PBE run on orthorhombic nickel germanide in Pnma, (001) surface, 8.6 Å film finished: E_vac − E_F = 4.46 eV
PBEsol run on ordered PdSi0.5Ge0.5 in Pmc2_1 finished: lattice parameter a = 3.517 Å, cell length b = 6.147 Å, c lattice constant = 5.618 Å, density ρ = 8.572 g/cm3, average nearest-neighbour interatomic distance = 2.451 Å, minimum nearest-neighbour distance = 2.417 Å
PBE run on PbMgSe2 in R-3m finished: lattice parameter a = 4.130 Å, c lattice constant = 20.63 Å, density ρ = 6.366 g/cm3, average nearest-neighbour interatomic distance = 2.875 Å, avg. distance from Pb to its 6 NNs = 3.087 Å
r2SCAN run on Ca2VN3 in C2/c, (001) surface, 11.5 Å film finished: calculated E_gap = 1.88 eV
PBE run on NiP2 (nickel diphosphide), slab model of the (001) surface, about 14 Å thick, with Se for the outermost P finished: calculated E_gap = 0.00 eV
PBEsol run on antifluorite lithium telluride finished: formation enthalpy = -1.03 eV atom⁻¹ [lab value: formation enthalpy -85 kcal/mol (298 K)]
LDA run on CoNi2Si6 in Immm, (100) surface, 3.8 Å film finished: average nearest-neighbour interatomic distance = 2.272 Å, height difference between the highest and lowest nuclei in the film = 2.011 Å, minimum nearest-neighbour distance = 2.268 Å
r2SCAN run on ScGa3Al2N6 in Cm, C-on-N substitution (next to 2 Ga and 2 Sc), 8.33% C finished: calculated largest spacing between adjacent energy levels near the Fermi level = 1.590 eV, calculated gap between the highest occupied and lowest unoccupied levels = 1.038 eV
r2SCAN+D4 run on LaHg2 in P6/mmm, (11-20) surface, 12.5 Å film (remark: doubtful: it includes the strain energy of another functional's geometry) finished: surface energy σ = 1.04 J/m^2
PBEsol run on β-gallium oxide, (100) surface, 17.9 Å film finished: ionization potential = 7.07 eV
HSE03 run on rutile-type manganese(II) fluoride, (001) surface, 9.9 Å film (remark: not the ground state) finished: CBM depth below vacuum = 2.44 eV
PBE run on ZnGeN2 (zinc germanium nitride) in R3m, (11-20) surface, 8.1 Å film finished: CBM depth below vacuum = 5.12 eV